Calculations on O vacancy with added H near the amorphous HfO2/amorphous SiO2 interface (z = 2.0 Å into amorphous HfO2, with z = 0 at interface 1) with DFT-HSE06 (remark: one site in one model; a metastable level; the passivant doesn't stay bonded at the defect; a nearby site is lower; a lower state of another sort isn't counted; includes a wider rearrangement of the stack; this method missed its lab check) yield a trap energy ET − EV for the +3/+2 transition, with respect to the a-HfO2 valence band of 4.14 eV.

Calculations on gaseous CoF(OH) (name: fluoro(hydroxo)cobalt) with binary-encounter-Bethe (BEB) theory on G0W0 levels//ωB97X-D3(BJ) (remark: not checked against measurements) yield an electron-impact ionization rate constant (Maxwellian EEDF, Te = 2 eV) of 7.3e-17 m³/s, an electron-impact ionization rate constant (Maxwellian EEDF, Te = 3 eV) of 7.6e-16 m³/s, an electron-impact ionization rate constant (Maxwellian EEDF, Te = 5 eV) of 6e-15 m³/s and an electron-impact ionization rate constant (Maxwellian EEDF, Te = 10 eV) of 3.6e-14 m³/s.

Calculations on Mn on Re's site in Re (P63/mmc) with RPBE on r2SCAN geometries (remark: not checked against measurements) yield a dissolution energy of Mn, referenced to bulk Mn of 0.29 eV.

Calculations on perovskite (BaTiO3)_8 containing 1 Ti-site Sc and 1 O-site F (single-domain Cm phase, lowest-energy configuration sampled, clamped at its stress-free lattice, 0 K, pseudocubic axes ordered a ≤ b ≤ c) with DFT (LDA) (remark: the same calculation in r2SCAN+rVV10 missed its lab check; the cell is polar, so this may be a frozen ferroelectric's response) yield a minimum principal static relative permittivity of 35.1, a median eigenvalue of the static permittivity tensor εs of 81.2 and a highest principal value of the static permittivity tensor of 103.

Calculations on an O atom (bonded to 3 Ga; 2.75 Å from the defect) at an O vacancy (charge +2; the missing O was bonded to 3 Ga; nearest metals Ga at 1.6 Å, Ga at 2.2 Å, Ga at 2.6 Å, Ga at 3.3 Å and Ga at 3.4 Å) in amorphous Ga-Zn oxide (Ga:Zn = 5:1) with DFT-r2SCAN (remark: not checked against measurements; a learned potential made the glass; includes a lasting rearrangement of the glass; without the cell's charged background, about 0.2 eV higher per unit of positive charge; with the core hole its sign may differ) yield an initial-state O 1s core-level binding energy shift relative to the O average in the defect-free film of -0.01 eV and an O 1s BE shift (initial state only, same atom, defective minus pristine) of 0.36 eV.

With PBEsol on r2SCAN geometries, we obtain for Rh interstitial migration in ruthenium monosilicide (Pm-3m, #221) (remark: not checked against measurements) an Em (3D) of 0.58 eV and a formation energy of the highest transition state for Rh migration, referenced to bulk Rh of 7.51 eV.

With r2SCAN+rVV10//rev-vdW-DF2, we obtain for the reaction AlH(CH3)2* → AlH(CH3)* + CH3* on Al-terminated γ-TiAl(110) precovered with 7.3 I per nm² (1.37 nm² cell) (remark: the same calculation in rev-vdW-DF2 missed its lab check on clean surfaces' barriers; the layer has a lower arrangement that the search missed; the barrier may be too high, as the path starts above the reactants' lowest state; the surface itself rearranges; counts from the reactant's rearranged layer; the top may be too high, as its layer is in a higher form than the reactant's; the search may have missed a lower arrangement of the layer; may include a further rebuilding of the surface; any barrier to entering the layer is left out; no saddle was found on the path; the slab's lower magnetic state isn't used) a peak energy of the proposed reaction pathway with respect to the gaseous reactant of -0.19 eV.

Calculations on the etch step *OH + *OH → *O + H2O(g) (H2O forming from OH and a neighbouring OH; once the site has reacted with 2 HCl) on pristine rutile TiO2(110) (1.15 nm² supercell) with transition-state theory on rev-vdW-DF2//r2SCAN+rVV10 (remark: not checked against measurements; sensitive to the slab's thickness; the initial surface may have a lower form; the products lie above the transition state) yield a log10 k for crossing the barrier at 25 °C (k in s⁻¹) of -7.1, a log10 k for crossing the barrier at 250 °C (k in s⁻¹) of 1.6 and a log10 k for crossing the barrier at 600 °C (k in s⁻¹) of 6.2.

Calculations on the H-doped Σ3 (112)[1-10] symmetric tilt grain boundary of fcc Al (interstitial, 5.12 solute atoms/nm²) with r2SCAN + Landauer transport (remark: this method missed its lab check on pure metals' clean boundaries; the solute changed the boundary's structure; may not be converged) yield a solute contribution to the specific grain boundary resistance of 0.097 fΩ m², an areal resistance of 0.435 fΩ m², an average reflection probability R of 38.1 % and a Landauer–Büttiker conductance per unit area of 0.8754 ×10¹⁵ S/m².

Calculations on a Ga atom (bonded to 4 O and 1 H; to 5 O without the defect; 1.88 Å from the defect) at an O vacancy holding one H (charge +1; as H on metal; the missing O was bonded to 4 Ga; nearest metals Ga at 1.9 Å, Ga at 2.1 Å, Ga at 2.5 Å, Ga at 2.7 Å and Ga at 3.0 Å) in indium gallium oxide (amorphous, 1 In per 5 Ga) with LAK on r2SCAN geometries (remark: such values missed their lab check; a learned potential made the glass; the structure isn't a minimum in HSE06; includes a lasting rearrangement of the glass; the sign means little, as η is near 1) yield a ⁷¹Ga quadrupolar coupling constant C_Q of 10.6 MHz.

With HSE06 on r2SCAN geometries, we obtain for an O atom (bonded to 4 In; 3.80 Å from the defect) at interstitial H (charge +1; as a hydroxyl; nearest metals Zn at 2.5 Å, Zn at 2.5 Å, In at 2.7 Å, In at 3.0 Å and In at 3.0 Å) in indium zinc oxide (amorphous, 1 In per 1 Zn) (remark: such values missed their lab check; a learned potential made the glass) a ¹⁷O quadrupole coupling C_Q (eQV_zz/h) of -3.68 MHz.

With DFT-r2SCAN, we obtain for diffusion of the pair of substitutional Al and a vacancy on Ti sites along the Σ11 (113)[1-10] symmetric tilt grain boundary in rock-salt TiN (remark: not checked against measurements) a diffusion barrier along [33-2] of 3.06 eV.

Calculations on a C atom (bonded to 3 H and Si; C-Si 1.83 Å; one of 2 alike) of intact adsorbed SiMe3Cl on clean β-Si3N4(10-10) surface (0.76 nm⁻² coverage) with r2SCAN ΔSCF on r2SCAN+rVV10 geometries (remark: its lab check passed, but had no case like this; at best metastable, as a reacted form is lower) yield a C 1s BE (vs. E_vac of the adsorbate-free surface, one-point calibration to experiment) of 290.13 eV.

With harmonic transition-state theory on rev-vdW-DF2, we obtain for the reaction O3* → O2* + O* on Ir(111) precovered with 2.5 Me-amd per nm² (1.61 nm² cell, Me-amd: N,N'-dimethylacetamidinate) (remark: this method missed its lab check on clean surfaces' barriers; an adsorbed state may be short-lived; no saddle was found on the path; may be too fast, as any rise to the separated fragments isn't counted) a log10 of the reverse reaction rate per site in s⁻¹ at unit coverages and 300 °C of -5.3.

With LAK on r2SCAN geometries, we obtain for an In atom (neighbours O at 2.05, 2.11, 2.13, 2.14 and 2.23 Å; nearest metal Zn at 2.94 Å; 4.37 Å from the defect) at an O vacancy holding one H (charge 0; as H on metal; the missing O was bonded to 2 In, 1 Ga and 1 Zn; nearest metals In at 1.9 Å, In at 2.5 Å, Zn at 2.6 Å, Ga at 2.9 Å and Zn at 3.4 Å) in amorphous InGaZnO4 of low density (4.75 g/cm³) (remark: a learned potential made the glass; it may ionize in a larger cell; this form is never the stable one in HSE06) a s-orbital spin population in the atom's PAW sphere of 0.004 electrons, a p contribution to the atom's net spin in its projector augmented-wave (PAW) sphere of -0.002 electrons and a d-projected spin population within the atomic PAW sphere of 0.000 electrons.

Calculations on Ta_Hf in ordered Hf0.5Zr0.5O2 (Pc, #7) (polar orthorhombic phase, Hf/Zr in alternating (001) planes, q = -1, S = 1, approx. C1 symmetry) with r2SCAN on HSE06 geometries yield a net unpaired spin on all hafnium atoms combined of 0.08 electrons, a net unpaired spin on all oxygen atoms combined of 0.50 electrons, a net unpaired spin on all tantalum atoms combined of 1.19 electrons and a net unpaired spin on all zirconium atoms combined of 0.23 electrons.